First-principles data

According to optB88-vdW//r²SCAN+rVV10, the reaction MoCl5 → MoCl4* + Cl* at a full inhibitor layer of ethanol (bound by EtOH → C2H5O* + ½ H2; 6.7 per nm²) on bare (100) face of TiN (1.78 nm² cell) (remark: not checked against measurements; an unconfirmed saddle) has a saddle-point energy relative to the isolated reactants of -0.40 eV and a ΔETS, inhibited minus uninhibited surface, each at its best site of 4.67 eV. At the RPBE//rev-vdW-DF2 level, the CHC adlayer on the N-terminated ε-TaN(10-11) surface (1.12 nm² cell) (remark: not checked against measurements; at best metastable in rev-vdW-DF2) shows an average formation energy per adsorbate at a coverage of 8.9 nm⁻², relative to gas-phase CH₄ and H₂ of 4.07 eV and an average formation energy per adsorbate at a coverage of 10.7 nm⁻², relative to gas-phase CH₄ and H₂ of 4.28 eV. According to r2SCAN, a Ga atom (neighbours O at 1.83, 1.84 and 1.86 Å; nearest metal Ga at 3.06 Å; 1.82 Å from the defect) with the most spin in its sphere at an O vacancy (charge +1; the missing O was bonded to 2 In and 1 Ga; nearest metals Ga at 1.8 Å, In at 2.3 Å, In at 2.4 Å, Ga at 3.2 Å and In at 3.4 Å) in reduced-density amorphous InGaZnO₄ (ρ = 5.24 g cm⁻³) (remark: not checked against measurements; a learned potential made the glass; this method's Ga and In couplings were 30 to 70% too small in two measured radicals; the isotropic part lacks core polarization; this form is never the stable one in HSE06) has a ⁶⁹Ga isotropic HFC constant of 2119 MHz, a principal value of A(⁶⁹Ga) with the smallest magnitude of 2051 MHz, an intermediate-magnitude principal value of the ⁶⁹Ga hyperfine tensor of 2054 MHz and a ⁶⁹Ga hyperfine principal value (largest in magnitude) of 2251 MHz. According to r²SCAN+rVV10 on rescaled rev-vdW-DF2 geometries, the C54-TiSi₂(111) slab with one W atom substituted at the Ti site 4.7 Å below its Si-terminated surface (axes a < b < c) (remark: the same calculation in rev-vdW-DF2 missed its lab check on pure metals; the clean surface is partly reconstructed) has an energy to replace one titanium atom with tungsten using the elemental solids as reservoirs of 0.82 eV. According to HSE06, a titanium-for-tin substitution in cassiterite (tin dioxide) (remark: less sure for a partly filled d or f shell; a charge may not be stable; the carriers may be the host's own; the host's gap may be too narrow; this method missed its lab check) has an E(+2/0) - E_VBM of 0.21 eV and an E_CBM - E(+2/0) of 2.65 eV. According to optB88-vdW//rev-vdW-DF2, cyclopentadienyl adsorbates on the Al/Co-terminated CoAl(110) surface (1.6 nm² cell) (remark: not checked against measurements) has an average formation energy per adsorbate at a coverage of 0.6 nm⁻², relative to gas-phase CH₄ and H₂ of 4.72 eV, an average formation energy per adsorbate at a coverage of 1.3 nm⁻², relative to gas-phase CH₄ and H₂ of 4.72 eV, an average formation energy per adsorbate at a coverage of 1.9 nm⁻², relative to gas-phase CH₄ and H₂ of 4.74 eV, an average formation energy per adsorbate at a coverage of 2.5 nm⁻², relative to gas-phase CH₄ and H₂ of 4.74 eV, an average formation energy per adsorbate at a coverage of 3.1 nm⁻², relative to gas-phase CH₄ and H₂ of 4.96 eV and an average formation energy per adsorbate at a coverage of 4.4 nm⁻², relative to gas-phase CH₄ and H₂ of 5.12 eV. According to ωB97M-V//ωB97X-D3(BJ), gaseous ReO(OH)⁻ (anion of: hydroxooxorhenium) has a multiplicity of the most stable spin state of 2. At the RPBE-D3//r²SCAN+rVV10 level, N,N'-dimethylacetamidine adsorbed on hydroxylated α-Al2O3(0001), with 15.3 bridging OH per nm² (coverage 0.73 per nm², intact) (remark: not checked against measurements) shows an adsorption energy E_ads (negative = exothermic) of -0.91 eV. According to RPBE ΔSCF on r²SCAN+rVV10 geometries, a surface Ni atom (bonded to H and 5 Si, and to Ge of the adsorbate; 0.2 Å above the adsorbate-free surface's top heavy atom) beside reacted GeH4 (split into GeH3 (on Ni and Si) and H (on Si)) on pristine (010) facet of Pnma NiSi (smallest lattice constant b) (coverage 0.89 per nm²) (remark: its lab check passed, but had no case like this; the thin slab distorts; the surface is metastable, as it has a lower form; other products may be lower) has a Ni 2p3/2 relative binding energy (substrate line set to zero) of -0.58 eV. According to HSE06 on r²SCAN geometries, an In atom (bonded to 5 O; to 6 O without the defect; 2.37 Å from the defect) at an O vacancy holding one H (charge +1; as H on metal; the missing O was bonded to 4 In; nearest metals In at 2.0 Å, In at 2.1 Å, In at 2.4 Å, In at 2.4 Å and In at 3.7 Å) in am-In₂O₃ (remark: such values missed their lab check, which had only other elements; a learned potential made the glass) has a C_Q (e²qQ/h) of ¹¹⁵In of -130 MHz. At the CCSD(T)//ωB97X-D3(BJ) level, the gas-phase ion-pair formation e⁻ + Nb(SH)2 → Nb(SH)⁺ + SH⁻ + e⁻ (remark: not checked against measurements) shows a thermochemical threshold Eth(0 K) of 8.56 eV. According to ωB97M-V//PBE0-D3(BJ), the gas-phase reaction Al(C2H5)2Cp → Al(C2H5)Cp + C2H5 (remark: not checked against measurements) has a molar reaction enthalpy at 298 K of 309.1 kJ mol⁻¹. According to transition-state theory on HSE06-D3(BJ)//r²SCAN+rVV10, the reaction RuCpEt(CO)2 → Ru(C5H5)Et(CO)* + CO (RuCpEt(CO)2 = dicarbonyl(cyclopentadienyl)(ethyl)ruthenium) on hydroxylated monoclinic ZrO₂(-111) with 4.5 bridging OH nm⁻² (1.33 nm² cell, gas at 10 Pa) (remark: r2SCAN+rVV10 missed its lab check on sticking probabilities; with estimated vibrations) has a log10(r_net / s⁻¹) per site at 150 °C, competing reactions neglected of -12.9, a log10(r_net / s⁻¹) per site at 250 °C, competing reactions neglected of -10.7, a log10(r_net / s⁻¹) per site at 350 °C, competing reactions neglected of -9.1 and a log10(r_net / s⁻¹) per site at 450 °C, competing reactions neglected of -8.0. At the binary-encounter-Bethe (BEB) theory on Hartree-Fock orbitals with an ωB97M-V threshold level, gaseous V(NMe2)2 (name: bis(dimethylamido)vanadium) (remark: not checked against measurements; Hartree-Fock's electronic state may differ from DFT's) shows a total electron-impact ionization cross section Q_ion(50 eV) of 18.5 Å², a total electron-impact ionization cross section Q_ion(70 eV) of 19.7 Å², a total electron-impact ionization cross section Q_ion(100 eV) of 19.3 Å², a total electron-impact ionization cross section Q_ion(200 eV) of 15.5 Å², a total electron-impact ionization cross section Q_ion(500 eV) of 9.25 Å² and a total electron-impact ionization cross section Q_ion(1000 eV) of 5.64 Å². According to DD-RSH-CAM, a copper-for-boron substitution in hexagonal boron nitride (remark: less sure for a partly filled d or f shell; this method missed its lab check) has an E(+1/0) - E_VBM of 1.16 eV, an E_CBM - E(+1/0) of 5.57 eV, an E(0/-1) - E_VBM of 2.94 eV, an E_CBM - E(0/-1) of 3.79 eV, an E(-1/-2) - E_VBM of 6.15 eV and an E_CBM - E(-1/-2) of 0.58 eV. At the r²SCAN+rVV10 level, the reaction SiHCl3(g) → SiHCl2* + Cl* (dissociative adsorption; the two halves go to facing atoms of two dimer rows) at whichever two nearby dimer atoms give the lowest path (bare Ge and bare Ge) on adsorbate-free Ge(001)-(2×1) strained biaxially by +1.5% in the surface plane (2.64 nm² cell) shows a R(Si-Ge) in the transition-state geometry, new bond of 2.91 angstrom, a R(Cl-Ge) in the transition-state geometry, new bond of 2.58 angstrom, a d(Si–Cl) at the TS (bond cleaved) of 2.18 angstrom and a lower bound on the magnitude of the imaginary frequency at the transition state of 80 1/cm. At the PBEsol level, antisite mixing between the sublattices of AlCu₃ in Pmmn (long-range order parameter 0.75, where 1 is ordered and 0 random) shows a shortest Al–Al distance of 2.61 angstrom, a minimum Al–Cu nearest-neighbor distance of 2.47 angstrom and a shortest Cu–Cu distance of 2.49 angstrom. At the HISS level, oxygen vacancy (V_O) close to the interface between amorphous Al₂O₃ and amorphous InGa₃Zn₂O₈ (1.2 Å into the amorphous Al2O3 from interface 1, total charge 0, reaction: the O vacancy + H2 → 2 H on its cations) (remark: one path at one site in one model; the products have a lower arrangement; not checked against measurements) shows a final-state energy on the reaction path, measured from the unreacted neutral site and isolated H₂ of 0.22 eV. According to rev-vdW-DF2, flake-C13 adsorbed on Ir(211) (flake-C13: three fused rings of six bare carbon atoms, around one that they share) (remark: this method missed its lab check) has a formation energy (reference species: CH₄(g), H₂(g)) of 20.28 eV. According to r2SCAN, silicon carbide in P6₃mc (4H polytype, in compression along [10-10], other stresses relaxed) has a compressive Cauchy stress at a compressive strain of 0.8% of 4.06 GPa, a compressive Cauchy stress at a compressive strain of 2% of 10.3 GPa, a compressive Cauchy stress at a compressive strain of 4% of 20.9 GPa, a compressive Cauchy stress at a compressive strain of 6% of 31.8 GPa, a compressive Cauchy stress at a compressive strain of 8% of 42.6 GPa and a compressive Cauchy stress at a compressive strain of 10% of 53.4 GPa. At the rev-vdW-DF2 level, an adlayer of NO on the Al-terminated (110) surface of Al₃Ta (1.4 nm² cell) (remark: not checked against measurements; the surface itself rearranges; at best metastable in rev-vdW-DF2; lies above a mixture of thinner and denser layers in rev-vdW-DF2) shows an average adsorption energy per adsorbate at a coverage of 4.3 nm⁻² (negative if bound) of -2.42 eV. At the r²SCAN+rVV10 level, N₂ adsorbed on the clean Ru(0001) surface (coverage 0.99 per nm², intact) shows an adsorption-induced deformation energy of the surface of 0.11 eV, an E_def(adsorbate) of 0.02 eV, an interaction energy of the strained adsorbate and surface in the distortion/interaction analysis of -0.95 eV, a nonlocal dispersion contribution to the adsorption energy of -0.15 eV, a ΔE_ZPE on adsorption of 0.06 eV and a largest harmonic wavenumber of the adsorbed species of 2205 1/cm. According to HSE06 ΔSCF on r²SCAN+rVV10 geometries, an N atom (bonded to 2 C and P; one of 3 alike) of gaseous tris(dimethylamino)phosphine (P(NMe2)3) (isolated molecule) has a N 1s binding energy (referenced to the vacuum level, calibrated to one measured line) of 403.97 eV and a ΔEB(N 1s) relative to N bound to 3 H in NH₃(g) of -1.55 eV. At the LAK + Landauer transport level, the Σ3 (11-1)/(-1-15)[1-10] asymmetric tilt grain boundary in rock-salt TiC (remark: the same calculation in r2SCAN missed its lab check on pure metals' clean boundaries) shows a RA of 33.2 fΩ m², an average reflection probability R for electrons incident from the (11-1) grain of 91.8 %, an average reflection probability R for electrons incident from the (-1-15) grain of 91.3 % and a G/A (Landauer) of 0.02757 ×10¹⁵ S/m². At the r²SCAN+rVV10 level, the band of the bend of OH bonded to two Hf (the highest in wavenumber of 3 such; one mode per cell) at the reacting site after the step O-H* + MoO2Cl2 → O-MoO2Cl* + HCl on (-111) facet of monoclinic HfO₂ hydroxylated to 2.3 terminal and 2.3 bridging OH sites per nm² (1.3 nm² cell) (remark: not checked against measurements; the product may have lower forms) shows a per-cell infrared absorption intensity for light polarized normal to the surface of 1.2 km/mol. At the scalar-relativistic r²SCAN level, an isolated pair of neutral Be and Br atoms (lowest electronic state found, head-on collision, by centre-of-mass energy) (remark: not checked against measurements) shows a r_min(E = 1000 eV) of 0.3261 angstrom and a r_min(E = 3000 eV) of 0.1929 angstrom. According to rev-vdW-DF2//r²SCAN+rVV10, the reaction Co(NMe3)* + NMe3(g) → Co(NMe3)2* at a top Co atom (originally bonded to 5 Cl) on CoCl₂(10-14) surface (1.49 nm² cell) (remark: not checked against measurements) has a ΔE_rxn for the ligand-uptake step of -0.41 eV. According to PBEsol, polar orthorhombic (Pca21) Hf0.5Zr0.5O2 with S on 3.12% of the anion sites (stress-free, one quasi-random Hf16Zr16O62S2 cell) (remark: not checked against measurements) has a bulk modulus (Voigt–Reuss–Hill average) of 205 GPa and a shear modulus (Voigt–Reuss–Hill average) of 100 GPa. At the LDA on r²SCAN+rVV10 geometries level, the short-circuited Al/KNbO₃/Al heterostructure (tetragonal P4mm film, all layers (001)-oriented) (16 cation planes thick, ending in NbO2 below and KO above, fcc Al strained to fit the film, abrupt single-domain model) (remark: not checked against measurements; an electrode reconstructed; sensitive to the k-mesh; carriers spilled into the film in r2SCAN+rVV10, so barriers and fields reflect a pinned band edge, not the interface) shows a ΦBn(P↑) − ΦBn(P↓), averaged over both interfaces of -0.12 eV. At the HSE06 level, Ba-doped polar orthorhombic ZrO₂ (Pca2₁) with Ba on 3.12% of cation sites and charge-compensating vacancies on 1.56% of O sites (stress-free, one quasi-random Zr31BaO63 cell, single domain, axis 1 the long one and 3 along the polarization as counted from fluorite) (remark: not checked against measurements) shows a piezoelectric stress constant e33 of -1.35 C/m2, a piezoelectric stress constant e31 of -2.01 C/m2, a piezoelectric stress constant e32 of -1.96 C/m2, a piezoelectric stress constant e15 of -0.36 C/m2 and a piezoelectric stress constant e24 of 0.55 C/m2. At the r²SCAN-D4/SMD//B3LYP-D4 level, the aqueous oxidation of the Si-H bond of Si(OSiH3)(SiH3)2-H (a cluster model of silicon's native oxide) by peracetic acid (3 further explicit waters, etchant at 1 mol/L, multistep oxidation) (remark: this method missed its lab check) shows a complexation free energy at 25 °C (reactant complex minus separated reactants) of 26.4 kJ mol⁻¹, a ΔG(separated reactants → TS1) for Si-O formation with 2 H transfers at 25 °C of 54.7 kJ mol⁻¹, a free energy of the adduct intermediate relative to the isolated reactants at 25 °C of 48.4 kJ mol⁻¹, a ΔG(25 °C) for separated reactants → TS2 (Si–H and O–O cleavage with H–O formation and H transfer) of 66.6 kJ mol⁻¹ and a relative Gibbs energy of the post-reaction complex (25 °C, separated reactants as zero) of -409.9 kJ mol⁻¹. At the harmonic transition-state theory on r²SCAN+rVV10//rev-vdW-DF2 level, the reaction cyclo[C(CH2CH3)CH2CH2CHCHCH]* → cyclo[C(CH2CH3)CH2CHCHCHCH]* + H* on Mo(111) (remark: the same calculation in rev-vdW-DF2 missed its lab check on barriers) shows a log10 of the forward rate constant in s⁻¹ at 200 °C of 10.9, a log10 of the forward rate constant in s⁻¹ at 300 °C of 11.3, a log10 of the forward rate constant in s⁻¹ at 400 °C of 11.5, a log10(k_rev/s⁻¹) at 300 °C, per site at unit coverages of 7.6 and a log10 γ at 300 °C, γ = reaction probability per gas-surface collision of 0.0.